At the WC level, calcium acetylide [#2] (started as P-1 (form 1)) (remark: doubtful: it includes the strain energy of another functional's geometry) shows an energy relative to the I4/mmm structure of -0.28 meV/atom.